Simulation summary

amorphous phase of In-Ga-Zn-O with 2:3:1 cation stoichiometry, Zn atom (bonded to 4 O; 3.61 Å from the defect) at an O vacancy (charge 0; the missing O was bonded to 1 In and 2 Ga; nearest metals In at 1.4 Å, Ga at 2.0 Å, Ga at 2.5 Å, Zn at 3.5 Å and Ga at 3.5 Å); HSE06 on r²SCAN geometries (remark: such values missed their lab check; a learned potential made the glass); C_Q (e²qQ/h) of ⁶⁷Zn -24.0 MHz